Q: What does ωB97M-V//ωB97X-D3(BJ) give for the gas-phase ion-pair formation e⁻ + Ga(allyl)Me → GaMe⁺ + allyl⁻ + e⁻ (remark: not checked against measurements)?
A: The minimum energy thermochemically required for the reaction at 0 K is 8.06 eV.

Task: estimate the ωB97M-V//ωB97X-D3(BJ) result for the gas-phase oxidative addition Rh(hfac)(CO) + NH3 → RhH(hfac)(NH2)(CO) (hfac: hexafluoroacetylacetonate).
Answer: Eckart tunnelling correction κ for the highest-energy TS at 100 °C 1.4, Eckart tunnelling correction κ for the highest-energy TS at 200 °C 1.2, Eckart tunnelling correction κ for the highest-energy TS at 300 °C 1.2 and Eckart tunnelling correction κ for the highest-energy TS at 400 °C 1.1

Task: estimate the RPBE on r2SCAN+rVV10 geometries result for one Rh atom on free-standing pristine graphene, at 4% biaxial tension (remark: not checked against measurements).
Answer: penetration barrier through the sheet from the landing site 7.23 eV

Task: estimate the r2SCAN+rVV10 result for polar orthorhombic (Pca21) HfO2 with Ti on 6.25% of the cation sites ((111) film at +3% biaxial strain, one quasi-random Hf30Ti2O64 cell, uniform polarization reversal with the polar and spacer layers swapping roles).
Answer: mean anion displacement relative to the cations 0.434 Å and average dynamical charge per anion along the switching path -1.90 e